Computed values

## Ge5Sn in P21/m, Si substituting for Sn, 1 in 8
HSE06 results
remark: doubtful: it includes the strain energy of another functional's geometry
substitutional energy: -0.09 eV

## Ca2LiNSe in P4/mmm, C substituting for N, 1 in 8
GAM results
remark: doubtful: it includes the strain energy of another functional's geometry
substitutional energy: 3.67 eV